Calculated properties

- potassium periodate [I41/a]: DFT-PBEsol ε_s 6.5; vs observed: static permittivity 5.09 (scheelite structure, polycrystal, 298 K)
- gahnite (zinc aluminate): r2SCAN+D3 ε_s 8.4; vs observed: static permittivity 8.5 (ceramic, at 12.3 GHz)